Calculated properties

At the RPBE on r2SCAN geometries level, Ru migration by the vacancy mechanism in TiN (Fm-3m) (on N's site, paired with a vacancy of N) (remark: not checked against measurements) shows a vacancy–solute binding energy, positive for attraction of 0.07 eV.
According to transition-state theory on optB88-vdW//r2SCAN+rVV10, the reaction MoCp2H2 → MoH(C5H5)2* + H* (MoCp2H2 = bis(cyclopentadienyl)dihydridomolybdenum) at a full inhibitor layer of acetic acid (bound by AcOH → C2H3O* + O* + ½ H2; 3.9 per nm²) on bare Mo(110) (1.54 nm² cell, gas at 10 Pa) (remark: not checked against measurements; a higher saddle may lie on the way; a spectator ligand has slipped on or left its metal; with estimated vibrations) has an Arrhenius activation energy of the reaction from the adsorbed state at 250 °C of 0.18 eV, a log10 of the forward rate constant from the adsorbed state (s⁻¹) at 250 °C of 11.4, a log10 of the reverse rate constant in s⁻¹ at 250 °C of 8.8 and a log10 of the reaction probability per surface collision at 250 °C of -3.2.
According to LC-ωPBE-D3(BJ)/SMD//B3LYP-D4, the reaction of Si(NH$_2$)F$_2$-NHSiH$_3$ (SiN cluster model) with liquid water to break the Si-N bond (3 further explicit waters, in pure water, associative path) (remark: this method missed its lab check) has a G$_{rel}$ of the reactant complex (RC) at 25 °C, with the infinitely separated reactants set to zero of 22.7 kJ/mol, an activation free energy from the separated reactants to the first transition state (Si–O bond formation) at 25 °C of 35.6 kJ/mol, a G$_{rel}$ of the 1st intermediate (adduct, T = 25 °C, referenced to separated reactants) of 20.5 kJ/mol, a relative free energy of the second transition structure (H transfer) at 25 °C, with the sum of the isolated reactants set to zero of 36.3 kJ/mol, a ΔG(IM2) relative to isolated reactants (adduct, T = 25 °C) of 34.0 kJ/mol and a ΔG(INT3, adduct) vs. separated reactants at 25 °C of -35.4 kJ/mol.
According to a collision-limit estimate on r2SCAN-D4//PBE0-D3(BJ), the gas-phase reaction Ti(C5Me5)(OEt)3 → Ti(C5Me5)(OEt)2 + OEt (remark: not checked against measurements) has a log10 of an upper bound on the high-pressure rate constant in s⁻¹ at 200 °C of -19.5, a log10 of an upper bound on the high-pressure rate constant in s⁻¹ at 300 °C of -12.5 and a log10 of an upper bound on the high-pressure rate constant in s⁻¹ at 400 °C of -7.5.
According to ωB97M-V//r2SCAN+rVV10, the reaction MoOF4 → MoOF3* + F* at a full inhibitor layer of (dimethylamino)trimethylsilane (bound by SiMe3(NMe2) + H* → SiC3H9* + C2H7N; 2.8 per nm²), less one molecule per cell, on OH-terminated amorphous SiO$_2$ (4.1 OH nm⁻²) (1.45 nm² cell) (remark: not checked against measurements; one patch of a glass that a learned potential made; the slab has a lower form) has a ΔE$_r$ for forming the adsorbed products from the non-interacting reactants of -0.77 eV.
According to DD-PBE0 on r2SCAN geometries, an extra Ba atom in hydrogenated amorphous silicon nitride (SiN:H) with 20% H (charge 0, mean over cells' lowest sites) (remark: not checked against measurements; the glass is a bond-switching model) has a solution energy relative to a free Ba atom of -3.80 eV.
According to r2SCAN with spin–orbit coupling + Boltzmann transport with a constant relaxation time, In$_3$Lu$_5$ (P6$_3$/mcm, #193) (r2SCAN structure) (remark: the same calculation in r2SCAN missed its lab check on Hall coefficients for a constant mean free path; a lower, magnetic state may exist; a component's sign depends on the scattering that is assumed) has a normal Hall coefficient at 295 K (low field along a, negative for n-type conduction) of -2.51 ×10⁻¹⁰ m³/C, a low-field ordinary Hall coeff. (295 K, B ∥ c, n-type negative) of -4.09 ×10⁻¹⁰ m³/C and a direction-averaged initial slope dρ_H/dB of the ordinary Hall resistivity at 295 K (negative if electron-like) of -3.04 ×10⁻¹⁰ m³/C.
According to r2SCAN+rVV10, BCl$_3$ on the clean bixbyite In$_2$O$_3$(111) surface (coverage 0.56 per nm², intact) (remark: at best metastable, as a reacted form is lower in r2SCAN+rVV10) has a net atoms-in-molecules (Bader) charge on the adsorbate of 0.12 e and a VL shift upon adsorption of 0.37 eV.
According to r2SCAN meta-GGA, an O atom (bonded to 2 In, 1 Ga and 1 Zn; 3.06 Å from the defect) at an O vacancy (charge +2; the missing O was bonded to 1 In, 1 Ga and 1 Zn; nearest metals In at 2.2 Å, Ga at 2.4 Å, Zn at 2.7 Å, Zn at 2.8 Å and In at 3.2 Å) in amorphous InGaZnO4 (remark: such values missed their lab check; a learned potential made the glass) has a C_Q(¹⁷O) of 3.27 MHz and an asymmetry parameter of the nuclear quadrupole interaction of 0.62.
At the rev-vdW-DF2 level, the ligand detachment step Al(N(CH$_3$)$_2$)2Cl(ad) → Al(N(CH$_3$)$_2$)Cl(ad) + N(CH$_3$)$_2$(ad) on the Al-terminated gamma-TiAl(110) slab shows an Al-N separation at the saddle point for the dissociating bond of 2.96 Å, an absolute value of the transition-state imaginary frequency, frozen slab of 114 cm^-1, a q$_{Bader}$(ads) at the TS of -1.43 e and a ZPE correction to the forward barrier of -0.05 eV.
At the harmonic transition-state theory on r2SCAN+rVV10//rev-vdW-DF2 level, the reaction Ru(EtCp)* → Ru* + (EtCp)* on Ru(10-15) (remark: the same calculation in rev-vdW-DF2 missed its lab check on barriers) shows a log10 of the forward rate constant in s⁻¹ at 200 °C of 1.5, a log10 of the forward rate constant in s⁻¹ at 300 °C of 3.5, a log10 of the forward rate constant in s⁻¹ at 400 °C of 4.9 and a log10 of the reverse reaction rate per site in s⁻¹ at unit coverages and 300 °C of 7.2.
According to LAK + Boltzmann transport with a constant mean free path, pyrite-type CuS$_2$ (r2SCAN structure) (remark: the same calculation in r2SCAN missed its lab check) has a weak-field ordinary Hall coefficient at 295 K of 1.96 ×10⁻¹⁰ m³/C.
At the PBE0-D3(BJ) level, the gas-phase reaction Zn(OiPr)2 + H2O → Zn(OH)(OiPr) + iPrOH shows a magnitude of the imaginary vibrational frequency at the first-order saddle point of 899 cm^-1, an interatomic distance between oxygen and hydrogen in the transition state, for the bond that breaks of 1.208 Å, an interatomic distance between zinc and oxygen in the transition state, for the bond that breaks of 1.955 Å, a d(O-H) of the forming bond in the transition state of 1.216 Å and a d(Zn-O) of the forming bond in the transition state of 1.981 Å.
According to B2GP-PLYP-D3(BJ)//ωB97X-D3(BJ), gaseous TaH2Cl2⁻ (triplet, anion of: dichlorodihydridotantalum) (remark: the singlet is spin-contaminated, so the true gap is probably about twice this) has a S–T gap E$_{singlet}$ − E$_{triplet}$ (without ZPVE) of 0.27 eV.
According to HSE06 hybrid DFT, a $\mathrm{Cu_{Ga}}$ center in β-Ga$_2$O$_3$ (C2/m, #12) (on the Ga site with 6 O neighbours at a mean 2.00 Å, net spin 3 μB at charge +1 and 2 μB at charge 0) (remark: the host also self-traps holes; such energies were too low in their lab check) has a Franck-Condon photoionization energy for hole release from charge +1 of 1.58 eV.
At the transition-state theory on r2SCAN+rVV10 level, the reaction Ru(PhEt)(Et-chd) → Ru(PhEt)* + Et-chd (Ru(PhEt)(Et-chd) = (1-ethyl-1,4-cyclohexadiene)(ethylbenzene)ruthenium) on amorphous Si3N4 with 4.3 NH2 and 4.3 NH per nm² (1.16 nm² cell, gas at 10 Pa) (remark: this method missed its lab check on sticking probabilities; a lower path may exist; an approximate top, which may be no true saddle; crowded by its periodic images; its edge-sharing tetrahedra may be unusually reactive; one patch of a glass that a learned potential made; the slab has a lower form) shows a log10 of the net rate per site in s⁻¹ at 150 °C, ignoring competing reactions of -13.9, a log10 of the net rate per site in s⁻¹ at 250 °C, ignoring competing reactions of -10.6, a log10 of the net rate per site in s⁻¹ at 350 °C, ignoring competing reactions of -8.7 and a log10 of the net rate per site in s⁻¹ at 450 °C, ignoring competing reactions of -7.3.
According to r2SCAN-D4/SMD//B3LYP-D4 with no outer waters, the aqueous conversion of [TiOF(OH)3]²⁻ (distorted square pyramidal, singlet) to [TiF(OH)5]²⁻ (octahedral, singlet) (balanced by liquid water) (remark: not checked against measurements) has a standard Gibbs energy change (ΔG°, 25 °C) of 16.9 kJ/mol.
According to HSE06 ΔSCF, an O atom (bonded to 2 Si at 1.62 to 1.64 Å with an angle of 123°; 0.4 Å from the defect's centre; 1.4 Å into the amorphous Si4O5N2 from the interface) at an N vacancy (charge 0; spin moment 1 μB; 1.0 Å into the amorphous Si4O5N2 from the interface) in a stack of (001)Si/Si$_4$O$_5$N$_2$ structure (remark: atoms' shifts narrowly missed their lab check; one small model of the interface; the mean of any spin-split line; atoms move off their sites) has an O 1s BE shift vs. the same atom without the defect of 0.88 eV.
According to DFT-LDA, Zn-doped wurtzite BeO with Zn on 41.7% of cation sites (stress-free, one quasi-random Be28Zn20O48 cell) (remark: not checked against measurements) has a unit-cell dimension a of 2.883 Å and a cell parameter c of 4.682 Å.
According to r2SCAN+rVV10, ZnO:Sr (8.33 cat%), layered hexagonal structure with the layers fixed flat (stress-free, one quasi-random Zn44Sr4O48 cell) (remark: not checked against measurements) has a unit-cell dimension a of 3.469 Å and a cell parameter c of 4.540 Å.
At the RPBE//rev-vdW-DF2 level, AlHF(a) → AlH(a) + F(a) on NiAl(110)-Al/Ni (remark: the top lies below the separated reactants or products) shows an E$_a$ from the adsorbed reactant of 0.83 eV.
At the HSE06 hybrid DFT level, a Si atom (bonded to 4 O at 1.59 to 1.67 Å; 1.9 Å into the amorphous SiO2 from the SiO2/HfO2 interface nearest the channel's upper face) in a stack of dielectric stack of HfO$_2$ on nitrided SiO$_2$ on the (001) surface of silicon (remark: one small model of the interface) shows a silicon partial atomic charge (IAO scheme, ground state) of 1.77 e.
At the HSE06 on r2SCAN geometries (VASP) level, Al on B's site at the coherent twin boundary on (111) in BAs (F-43m) (a rotation twin, charge 0, relative to its site in the bulk) (remark: not checked against measurements) shows a segregation energy E$_{seg}$ (negative if favourable) in locally hexagonal stacking, 1.1 Å from the fault centre on the anion-face side of -0.074 eV and a site energy ΔE in a cubic stacking environment, 1.7 Å from the centre of the planar defect towards the cation-terminated face of -0.072 eV.
According to HSE06 hybrid DFT, a $\mathrm{Si_{Zr}}$ center in monoclinic ZrO$_2$ (charge -1, spin 1/2, about C1 symmetry, nucleus: Zr with 7 O at 2.04 to 2.28 Å, 3.46 Å from the atom with the most spin) (remark: the isotropic part lacks core polarization) has an anisotropic component (A∥ − A$_{iso}$)/2 of the ⁹¹Zr hyperfine tensor of -1.19 MHz.